DFT results

Calculations on a C atom (in CO; bonded to O, and to 3 Rh of the surface) of the adsorbed product of the step Ru(dmbd)(CO)3 → Ru(dmbd)(CO)2* + CO* (dmbd = 2,3-dimethylbutadiene) on bare Rh(111) surface (surface concentration Γ = 1.01 nm⁻²) with r2SCAN+rVV10 (remark: the product may have lower forms) yield a d_C-O of 1.19 Å, a min. C-Rh bond length (to surface) of 2.05 Å, a longest adsorbate–surface C–Rh bond of 2.06 Å and a vertical position with respect to the top non-H surface atom prior to adsorption of 1.4 Å. With DFT-PBEsol, we obtain for the Si vacancy on Si-terminated W5Si3-type W5Si3(110) (bulk-terminated surface) (remark: the same calculation in r2SCAN missed its lab check on pure metals' adatoms; a lower path may exist; another, rearranged cut of this plane is lower) a migration barrier across [001] of 2.36 eV and a diffusion activation energy Q = E_f + E_m across [001], stoichiometric crystal at 300 °C of 2.79 eV.